First-principles data

Q: What does r2SCAN meta-GGA give for SrAu₃Al₂ (Pnma)?
A: The elastic stiffness constant C44 is 31.3 GPa, the elastic stiffness constant C55 is 23.4 GPa and the elastic stiffness constant C66 is 35.4 GPa.

Task: estimate the r2SCAN+U result for Ba₃Fe₂PtO₉ (P6₃mc).
Answer: elastic stiffness constant C11 222 GPa, elastic stiffness constant C12 84.5 GPa, elastic stiffness constant C13 71.7 GPa, elastic stiffness constant C33 246 GPa and elastic stiffness constant C44 48.7 GPa

Task: estimate the r2SCAN meta-GGA result for SrCaAgGa (Amm2).
Answer: elastic stiffness constant C11 45.3 GPa, elastic stiffness constant C12 31.1 GPa, elastic stiffness constant C13 34.2 GPa, elastic stiffness constant C22 35.3 GPa, elastic stiffness constant C23 23.9 GPa and elastic stiffness constant C33 38.7 GPa

Task: estimate the r2SCAN meta-GGA result for Ta₂NbWCo₂ (Fmm2).
Answer: elastic stiffness constant C11 423 GPa, elastic stiffness constant C12 152 GPa, elastic stiffness constant C13 168 GPa, elastic stiffness constant C22 356 GPa, elastic stiffness constant C23 229 GPa and elastic stiffness constant C33 370 GPa